Computed values

crystal & system & theory & result \\
\hline
second transition state in the aqueous oxidation of the Si-H bond of Si(OSiH3)3-H (a cluster model of silicon's native oxide) by peracetic acid with HF & 3 further explicit waters, etchant at 1 mol/L, its parts already together, multistep oxidation; at this point: H-O forms, Si-H breaks, O-O breaks and 2 H transfers & B3LYP-D4/C-PCM & silicon–hydrogen separation along the bond to the leaving group 1.567 Å; imag. freq. (abs. value) 556 cm^-1 \\
Si(SiH$_{3}$)(SnH$_{3}$)(OH)-H in water & prior to attack on the bond marked by the dash & B3LYP-D4/C-PCM & silicon–hydrogen separation along the bond to the leaving group 1.486 Å \\